Crystal, Symmetry, Theory, ΔE to next VB (same spin) [eV]
monoclinic VHgCsCl6, "C2, no. 5", r²SCAN+U+rVV10, 0.01